Simulation summary

GGA-PBEsol predicts that the tetragonal ordered Cd0.5Zn0.5Te(110) surface [I-42d, tetragonal] (slab thickness = 6.7 Å) has a surface energy of 0.32 J/m².
GGA-PBEsol predicts that L11 NiCu [R-3m, rhombohedral] has a volume of 10.8 Å³ per atom.
SevenNet-l3i5 (machine-learned potential) predicts that B2 PtAl has a formation energy of -0.95 eV per atom. Experiment gives PtAl (P213) a formation enthalpy of -47.95 kcal/mol (298 K).
r2SCAN meta-GGA predicts that an ultrathin sheet of rhombohedral MoSTe [R3m, rhombohedral] (2 layers thick) (remark: doubtful) has an ionization potential of 3.40 eV.
PET-OMat-S (machine-learned potential) predicts that tetragonal MnFeO2 [I41/amd, tetragonal] has a volume of 11.1 Å³ per atom.
DFT-LDA predicts that a V(Ga)^× center in corundum-type Ga2O3 (40-atom simulation cell) has a net spin moment of the cell of 3 μB and a largest spin moment on one atom of 0.322 μB.
GGA-PBEsol predicts that a V(Hf)^× center in AlB2-type HfB2 [P6/mmm, hexagonal] (24-atom simulation cell) has a density of states within about 0.4 eV of the Fermi level of 0.159 states/eV per atom.
r2SCAN meta-GGA predicts that the (111) surface of Mo [Im-3m] (9.9 Å film) has a density of states within about 0.2 eV of the Fermi level of 0.692 states/eV per atom.